Calculations on Sr$_2$BN$_2$F (Pnma) with an optimally tuned hybrid with spin-orbit coupling yield a calculated band gap of 4.8 eV.

Experiment gives RuTe2 (phase not stated) a band gap of 0.25 eV. With DD-r2SCANH with spin-orbit coupling, we obtain for marcasite-type RuTe$_2$ (Pnnm) a calculated band gap of 0.7 eV.

Calculations on novgorodovaite (Ca$_2$(C$_2$O$_4$)Cl$_2$·2H$_2$O) with HSE06 hybrid DFT yield a calculated band gap of 5.3 eV.

Calculations on Ca3Al2Si3O12 (Ia-3d) with HSE06 hybrid DFT yield a calculated band gap of 7.1 eV.

In the lab, MgSe (F-43m) shows a band gap of 4.0 eV (zincblende). Calculations on zinc-blende MgSe (F$\bar{4}$3m) (start: r²SCAN) with GW (G₀W₀@r2SCAN) yield a calculated band gap of 4.6 eV.

With HSE06 hybrid DFT, we obtain for Sr$_2$Ru$_3$O$_8$ (C2/m) a calculated band gap of 1.9 eV.

With HSE06 hybrid DFT, we obtain for (NO$_2$)$_2$(S$_3$O$_{10}$) (Cc) a calculated band gap of 4.0 eV.

Calculations on SrZrSe3 (Pnma) with QSGW yield a calculated band gap of 1.1 eV.